Calculated properties

| formula | symmetry | system | method | remark | result |
|---|---|---|---|---|---|
| Hf$_2$Ru$_2$SiGe | #187 | (2,2) superlattice | HSE06 | - | density of states within about 0.4 eV of the Fermi level 0.449 states/eV per atom |
| Ca$_2$Al$_2$Ga$_2$SnGe | #65 | (1,1) superlattice | vdW-DF2 | - | density of states within about 0.4 eV of the Fermi level 0.511 states/eV per atom |
| SrIrO$_3$ | #63 | - | HSEsol | - | density of states within about 0.4 eV of the Fermi level 0.127 states/eV per atom; spin polarisation near the Fermi level -91.67 %; largest spin moment on one atom 0.536 μB |
| NbMo$_2$Ru$_3$ | #187 | - | LDA | - | density of states within about 0.4 eV of the Fermi level 1.006 states/eV per atom |
| VMoNi$_4$ | #59 | (2,2) superlattice | mBEEF | - | density of states within about 0.4 eV of the Fermi level 0.731 states/eV per atom |
| NiAs-type IrSn | - | - | MS2 | - | density of states within about 0.4 eV of the Fermi level 0.424 states/eV per atom |
| Nb$_2$IrPtSi$_2$ | #14 | (2,2) superlattice | TM | - | density of states within about 0.4 eV of the Fermi level 0.466 states/eV per atom |
| LaRhBC | #129 | - | rev-vdW-DF2 | - | density of states within about 0.4 eV of the Fermi level 0.645 states/eV per atom |
| PdPtGe | P63mc | - | PBEsol | - | density of states within about 0.4 eV of the Fermi level 0.338 states/eV per atom |
| Lu$_3$AlO | #221 | - | vdW-DF-C09 | - | density of states within about 0.4 eV of the Fermi level 0.606 states/eV per atom |
| PtPdSi | #129 | - | r2SCAN | - | density of states within about 0.4 eV of the Fermi level 0.215 states/eV per atom |
| MoWN2 | P-6m2 | 4 + 4 superlattice | r2SCAN | - | density of states within about 0.4 eV of the Fermi level 0.545 states/eV per atom |
| Cr$_2$B$_3$ | #63 | - | r2SCAN-L | - | density of states within about 0.4 eV of the Fermi level 0.656 states/eV per atom |
| Hf$_4$Pd | #139 | - | OFR2 | - | density of states within about 0.4 eV of the Fermi level 1.003 states/eV per atom |
| CuPtAl$_3$ | #10 | (1,1) superlattice | WC | - | density of states within about 0.4 eV of the Fermi level 0.207 states/eV per atom |
| WO$_2$ | #62 | - | r2SCAN | - | density of states within about 0.4 eV of the Fermi level 0.209 states/eV per atom |
| Zr$_2$Ir$_3$Ni$_3$ | #47 | - | PBEsol | - | density of states within about 0.4 eV of the Fermi level 0.801 states/eV per atom |
| L12 TiIr$_3$ | #221 | - | LDA | - | density of states within about 0.4 eV of the Fermi level 0.695 states/eV per atom |
| inverse Heusler Fe$_2$CoGa | - | - | LAK | - | density of states within about 0.4 eV of the Fermi level 0.767 states/eV per atom; spin polarisation near the Fermi level -61.65 %; largest spin moment on one atom 2.919 μB |
| Ti2RuIr | Fm-3m | - | HSE06 | - | density of states within about 0.4 eV of the Fermi level 0.844 states/eV per atom |
| TiTcPdAl | #216 | - | LDA | doubtful: the average over energy may be far from the value at the Fermi level itself, and can even change the other way | density of states within about 0.4 eV of the Fermi level 0.299 states/eV per atom |
| CoPdSi$_2$ | #11 | (1,1) superlattice | HSE12 | - | density of states within about 0.4 eV of the Fermi level 0.119 states/eV per atom |
| Ni4In3Sn3 | P2/m | 1 + 1 superlattice | HSE06 | - | density of states within about 0.4 eV of the Fermi level 0.297 states/eV per atom |
| Cu$_3$Ag$_3$Al$_2$ | #11 | (2,2) superlattice | HSE06 | - | density of states within about 0.4 eV of the Fermi level 0.253 states/eV per atom |